First-principles data

According to r2SCAN+D3(BJ), AlGaTe5 (P1) has an energy relative to the composition-weighted average of Al2Te5 and Ga2Te5 in their C2/m forms of 1.112 meV atom⁻¹.